Computed values

| Compound | Symmetry | Case | Method | Result |
|---|---|---|---|---|
| Ga7As4Sb3 | R3m, rhombohedral | at 4 GPa | PBEsol | softest optical mode frequency at q = 0 (negative if unstable) 28.12 cm⁻¹ |
| Si3CO8 | C2 | - | PBEsol | softest optical mode frequency at q = 0 (negative if unstable) 56.53 cm⁻¹; one-third of the trace of the high-frequency dielectric tensor 2.280; static refractive index n(0) averaged over directions 1.510 |
| RbYIn2I6 | R3, rhombohedral | - | SevenNet-0 (machine-learned potential) | softest optical mode frequency at q = 0 (negative if unstable) 21.44 cm⁻¹ |
| AgCuCdSiTe4 | I-4, tetragonal | -1% biaxial strain in the (110) plane | PBEsol | softest optical mode frequency at q = 0 (negative if unstable) 30.23 cm⁻¹ |
| Fr4CuBr3 | Cmmm, orthorhombic | - | PBEsol | softest optical mode frequency at q = 0 (negative if unstable) 18.11 cm⁻¹; one-third of the trace of the high-frequency dielectric tensor 3.263; static refractive index n(0) averaged over directions 1.806 |
| BaPt3Ag2 | P6/mmm, hexagonal | - | r2SCAN | softest optical mode frequency at q = 0 (negative if unstable) 32.96 cm⁻¹ |
| AgHg2GaSe4 | I-42m | - | r2SCAN | softest optical mode frequency at q = 0 (negative if unstable) 18.36 cm⁻¹ |
| TaRu3Ge2 | P4/mmm, tetragonal | +1.6% uniaxial strain along [001] | PET-OMat-S (machine-learned potential) | softest optical mode frequency at q = 0 (negative if unstable) 51.98 cm⁻¹ |
| Ru3GeSi2 | P4/mmm, tetragonal | - | PET-MAD-S 1.6 (machine-learned potential) | softest optical mode frequency at q = 0 (negative if unstable) 88.84 cm⁻¹ |
| Li2TlSbO4 | I-42m | - | r2SCAN | softest optical mode frequency at q = 0 (negative if unstable) 74.59 cm⁻¹; one-third of the trace of the high-frequency dielectric tensor 4.266; static refractive index n(0) averaged over directions 2.065; optical anisotropy Δn (ne − no) -0.043 |
| ordered In0.5Ga0.5BN2 | Amm2, orthorhombic | +2.4% uniaxial strain along [010] | r2SCAN+D3(BJ)-ATM | softest optical mode frequency at q = 0 (negative if unstable) -167.8 cm⁻¹; one-third of the trace of the high-frequency dielectric tensor 5.905; static refractive index n(0) averaged over directions 2.430 |
| NaLaGeO4 | P4/nmm, tetragonal | on the lattice of NaLaHfO4 | PBEsol | softest optical mode frequency at q = 0 (negative if unstable) -55.29 cm⁻¹ |